Simulation summary

We ran r²SCAN on V₄SiSb₂ [I4/mcm] and found that its bulk modulus is 89 GPa.
We ran r²SCAN+rVV10 on Zn₄Cu₂Li₃ [P-3m1] and found that its bulk modulus is 76 GPa.
We ran r²SCAN on Ba5OS4 [I4] and found that its bulk modulus is 43 GPa.
We ran r²SCAN+rVV10 on IrBa₂O₅ [Pnma] and found that its bulk modulus is 98 GPa.
We ran r²SCAN+rVV10 on Zn₄Ag₃F₁₂ [Im-3] and found that its bulk modulus is 105 GPa.
We ran r²SCAN+U on Mg₃As₂O₈ [Cmce] and found that its bulk modulus is 127 GPa.
When GaZn₂Ba₆ [I4/mmm] is calculated with r²SCAN+rVV10, the bulk modulus is 16 GPa.
We ran r²SCAN on Al₃GaEr₂ [R-3m] and found that its bulk modulus is 89 GPa.
When GeSiSe4 [I-4] is calculated with r²SCAN, the bulk modulus is 22 GPa.
We ran r²SCAN+rVV10 on CrTeCl [P3m1] and found that its bulk modulus is 27 GPa.
We ran r²SCAN on ZnPt₅As [P4/mmm] and found that its bulk modulus is 215 GPa.
When LiZn2GaS4 [I-42m] is calculated with r²SCAN+rVV10, the bulk modulus is 66 GPa.